DFT results

At the PBE level, AuCuBi (100) in P4/nmm, no. 129 (4.2 Å film) shows a density of states within about 0.2 eV of the Fermi level of 0.540 states/eV per atom.

According to PET-OMAD-S (machine-learned potential), the (10-10) surface of α-NaS in P-62m (11.0 Å film) has a surface energy of 0.47 J/m².

At the PBEsol level, calcite-type titanium(III) borate (remark: doubtful) shows a density of states within about 0.4 eV of the Fermi level of 0.527 states/eV per atom and a spin polarisation near the Fermi level of 99.03 %.

According to LDA, a neutral Sb-site vacancy (site 1 of 5) in Ga6AsSb5 in P3m1, no. 156 (36-atom cell) has a mean outward shift of the defect site's first shell of neighbours of -0.425 Å and a largest shift of a host atom of 0.589 Å.

According to r2SCAN, FeTi2S4 (001) in C2/m, no. 12 (15.0 Å film) (remark: doubtful) has a density of states within about 0.2 eV of the Fermi level of 0.412 states/eV per atom.

At the LDA level, Zn6Se2STe3 in P31m, no. 157 shows a hole mass (harmonic mean over directions) of 0.210 m_e.

At the r2SCAN level, the (001) surface of FeB-type TiSi in Pnma (9.9 Å film) shows a density of states within about 0.2 eV of the Fermi level of 0.767 states/eV per atom.

According to PBE, D022 vanadium trialuminide (100) (7.5 Å film) has a work function of 4.40 eV.